Calculated properties

## near-interface Ga vacancy, Si₃N₄ on the polar faces of Al₀.₂₅Ga₀.₇₅N, 5.8 Å into the Al₀.₂₅Ga₀.₇₅N from interface 1, the metal face, (0001), of Al₀.₂₅Ga₀.₇₅N against Si₃N₄, site bonded to 4 N
hybrid DFT (HSE06) results
remark: one site in one model; a metastable level; a broken-symmetry spin state; this method missed its lab check
ε(+1/0) − E_VBM, Al₀.₂₅Ga₀.₇₅N: 0.97 eV
distance below the Al₀.₂₅Ga₀.₇₅N CBM of the Fermi level at which charge states +1 and 0 have equal formation energy: 2.75 eV
thermodynamic charge-state transition energy (+1/0) measured from the valence band top of amorphous Si₃N₄: 0.14 eV
depth of the (+1/0) defect level below the conduction band edge of amorphous Si₃N₄: 4.30 eV